First-principles data

When the aqueous oxidation of the Si-H bond of Si(SiH3)(CH3)(OH)-H (a cluster model of silicon with carbon) by peracetic acid (3 further explicit waters, etchant at 1 mol/L, multistep oxidation) is calculated with LC-ωPBE-D3(BJ)/SMD//B3LYP-D4 (remark: this method missed its lab check), the Gibbs energy of the first intermediate relative to the separated reactants (adduct, 25 °C) is 84.5 kJ/mol, the Gibbs energy of the second intermediate relative to the separated reactants (adduct, 25 °C) is 44.5 kJ/mol and the Gibbs energy of the third transition state relative to the separated reactants (H-O forms, Si-H breaks, O-O breaks and H transfer, 25 °C) is 126.1 kJ/mol. We ran ωB97M-V/C-PCM//B3LYP-D4 on Si-C bond rupture in the SiF₃-CH₂F model cluster by F⁻(aq), representing a pristine or plasma-processed low-k film (3 further explicit waters, etchant at 1 mol/L, associative path) (remark: this method missed its lab check) and found that its Gibbs energy of the first intermediate relative to the separated reactants (adduct, 25 °C) is -37.6 kJ/mol, its Gibbs energy of the second transition state relative to the separated reactants (Si-O forms, 25 °C) is -23.9 kJ/mol, its Gibbs energy of the second intermediate relative to the separated reactants (adduct, 25 °C) is -31.5 kJ/mol, its Gibbs energy of the third transition state relative to the separated reactants (Si-C breaks and H transfer, 25 °C) is 77.1 kJ/mol and its Gibbs energy of the product complex relative to the separated reactants (25 °C) is -148.6 kJ/mol. When Si-H oxidation of SiF₃-H by ClO⁻(aq) (3 further explicit waters, etchant at 1 mol/L, multistep oxidation) is calculated with ωB97M-V/C-PCM//B3LYP-D4 (remark: this method missed its lab check), the Gibbs energy of the first intermediate relative to the separated reactants (adduct, 25 °C) is -29.1 kJ/mol, the Gibbs energy of the second transition state relative to the separated reactants (Si-O forms, 25 °C) is -18.2 kJ/mol, the Gibbs energy of the second intermediate relative to the separated reactants (adduct, 25 °C) is -18.9 kJ/mol, the Gibbs energy of the third transition state relative to the separated reactants (H-O forms, Si-H breaks and O-Cl breaks, 25 °C) is 32.1 kJ/mol and the Gibbs energy of the product complex relative to the separated reactants (25 °C) is -422.9 kJ/mol. We ran LC-ωPBE-D3(BJ)/SMD//B3LYP-D4 on HF₂⁻-induced cleavage of the Si-C bond of SiF₃-CH₂NH₂ in water (cluster model of an as-deposited or plasma-treated low-k film) (3 further explicit waters, etchant at 1 mol/L, associative path) (remark: this method missed its lab check) and found that its Gibbs energy of the first intermediate relative to the separated reactants (adduct, 25 °C) is -66.3 kJ/mol, its Gibbs energy of the second transition state relative to the separated reactants (Si-F forms, 25 °C) is -37.9 kJ/mol, its Gibbs energy of the second intermediate relative to the separated reactants (adduct, 25 °C) is -73.7 kJ/mol, its Gibbs energy of the third transition state relative to the separated reactants (Si-C breaks and 3 H transfers, 25 °C) is 56.4 kJ/mol and its Gibbs energy of the product complex relative to the separated reactants (25 °C) is -171.3 kJ/mol. We ran LC-ωPBE-D3(BJ)/SMD//B3LYP-D4 on acid hydrolysis of the Si–O bond in the SiO₂ cluster model Si(OH)₂F-OSi(OH)₃ by aqueous H₃O⁺ (4 further explicit waters, etchant at 1 mol/L, associative path) (remark: this method missed its lab check; a structure keeps a stray imaginary mode; probably too high, as the hydronium must stay beside the bond) and found that its Gibbs energy of the first intermediate relative to the separated reactants (adduct, 25 °C) is 43.6 kJ/mol. We ran LC-ωPBE-D3(BJ)/SMD//B3LYP-D4 on the Br₂-induced oxidation in water of the Ga–Sb linkage in a Ga(OH)₂(H₂O)–SbH₂ cluster representing GaSb (3 further explicit waters, etchant at 1 mol/L, multistep oxidation) (remark: this method missed its lab check; includes the metal's uptake of water; the metal may hold too few waters) and found that its Gibbs energy of the first intermediate relative to the separated reactants (with the bond whole and no new group other than water on the metal after the oxidant has split, 25 °C) is -191.2 kJ/mol, its Gibbs energy of the second intermediate relative to the separated reactants (with the bond whole and no new group other than water on the metal after the oxidant has split, 25 °C) is -219.8 kJ/mol and its Gibbs energy of the product complex relative to the separated reactants (25 °C) is -280.3 kJ/mol. We ran PBE0-D3(BJ)/SMD//B3LYP-D4 on the reaction SiF₃-SiH₂PH₂ + OH⁻ in water that cleaves the Si-Si bond (cluster model of P-doped silicon) (3 further explicit waters, etchant at 1 mol/L, associative path) (remark: this method missed its lab check) and found that its Gibbs energy of the first intermediate relative to the separated reactants (adduct, 25 °C) is -62.6 kJ/mol, its Gibbs energy of the second transition state relative to the separated reactants (Si-Si breaks, 25 °C) is 4.7 kJ/mol, its Gibbs energy of the second intermediate relative to the separated reactants (with the bond broken and a new group on the center, 25 °C) is -13.2 kJ/mol and its Gibbs energy of the product complex relative to the separated reactants (25 °C) is -154.6 kJ/mol. When the aqueous cleavage of the Al-O bond of Al(OH)2(H2O)-OAl(OH)2(H2O) (a cluster model of Al2O3) by HO2⁻ (keeping its O-O bond) (3 further explicit waters, etchant at 1 mol/L, a path on which the metal first binds the new group) is calculated with PBE0-D3(BJ)/SMD//B3LYP-D4 (remark: this method missed its lab check; includes the metal's uptake of water; the metal may hold too few waters; forms with a further bridge, which can be much lower, were left out), the Gibbs energy of the first intermediate relative to the separated reactants (with the bond whole and a new group other than water on the metal, 25 °C) is -33.8 kJ/mol. When Si-Si bond cleavage in SiF₃-SiH₂F (a cluster model of silicon) by F⁻ in aqueous solution (3 further explicit waters, etchant at 1 mol/L, associative path) is calculated with ωB97M-V/SMD//B3LYP-D4 (remark: this method missed its lab check), the Gibbs energy of the first intermediate relative to the separated reactants (adduct, 25 °C) is -38.9 kJ/mol, the Gibbs energy of the second transition state relative to the separated reactants (Si-O forms, 25 °C) is -26.5 kJ/mol, the Gibbs energy of the second intermediate relative to the separated reactants (adduct, 25 °C) is -30.5 kJ/mol, the Gibbs energy of the third intermediate relative to the separated reactants (with the bond broken and a new group on the center, 25 °C) is 10.9 kJ/mol, the Gibbs energy of the fourth transition state relative to the separated reactants (2 H transfers, 25 °C) is 20.8 kJ/mol and the Gibbs energy of the product complex relative to the separated reactants (25 °C) is -158.6 kJ/mol. When aqueous-phase scission of the silicon–germanium bond in SiF₃-Ge(SiH₃)₃ (a molecular model for SiGe) by the HF₂⁻ ion (3 further explicit waters, etchant at 1 mol/L, associative path) is calculated with PBE0-D3(BJ)/SMD//B3LYP-D4 (remark: this method missed its lab check), the Gibbs energy of the first intermediate relative to the separated reactants (adduct, 25 °C) is -13.3 kJ/mol, the Gibbs energy of the second transition state relative to the separated reactants (Si-F forms and H transfer, 25 °C) is 12.5 kJ/mol, the Gibbs energy of the second intermediate relative to the separated reactants (adduct, 25 °C) is -9.5 kJ/mol, the Gibbs energy of the third transition state relative to the separated reactants (Si-Ge breaks, 25 °C) is 3.7 kJ/mol, the Gibbs energy of the third intermediate relative to the separated reactants (with the bond broken and a new group on the center, 25 °C) is -18.4 kJ/mol and the Gibbs energy of the fourth transition state relative to the separated reactants (H transfer, 25 °C) is -17.2 kJ/mol.